DFT results

Calculations on a germanium atom occupying a tellurium lattice site in 2H-molybdenum ditelluride with DD-RSH-CAM yield a distance between Ge and its nearest neighbor Mo in the 0 charge state of 2.52 Å and a displacement of Ge from the lattice site in charge state 0 of 0.65 Å.